| Compound | System | Method | Remark | Thermodynamically stable charge state with EF at the 4H-SiC valence band maximum [e] | Stable charge q for a Fermi energy at the 4H-SiC conduction-band edge [e] |
|---|---|---|---|---|---|
| C at the Si site near the SiO2/polar 4H-SiC interfaces, model no. 3 | 1.6 Å deep in 4H-SiC from interface 2, SiO2 on the (000-1) C face, 4-fold C-coordinated site | TASK | one site in one model; shallow levels aren't counted; includes a wider rearrangement of the stack | 0.00 | -2 |